PET-OMAD-S (machine-learned potential) predicts that ordered Ta0.5Nb0.5C in P-6m2 has a lowest optical phonon at the zone centre (negative if imaginary) of 148.7 cm⁻¹.
Stillinger-Weber (force field) gives a nanosheet of WSeTe (both in-plane lattice constants changed by +0.8%) a lowest optical phonon at the zone centre (negative if imaginary) of 130.5 cm⁻¹.
MACE-MPA-0+D3(BJ) (machine-learned potential) gives CuNbO3 in R-3 a lowest optical phonon at the zone centre (negative if imaginary) of 72.95 cm⁻¹.
PBE+D3(BJ) gives MoSSe in P-3m1 a lowest optical phonon at the zone centre (negative if imaginary) of 32.33 cm⁻¹.
DFT (LDA) predicts that InAlAsP in Pmm2 has a lowest optical phonon at the zone centre (negative if imaginary) of 78.97 cm⁻¹.
PET-OMat-S (machine-learned potential) predicts that TlIn2P3 in I-4m2 has a lowest optical phonon at the zone centre (negative if imaginary) of 44.73 cm⁻¹.
PET-MAD-S 1.6 (machine-learned potential) predicts that GaAl2NAs2 in P3m1 has a lowest optical phonon at the zone centre (negative if imaginary) of 62.98 cm⁻¹.
r²SCAN+D3(BJ) predicts that α-dilithium oxide (remark: doubtful) has a lowest optical phonon at the zone centre (negative if imaginary) of 489.7 cm⁻¹.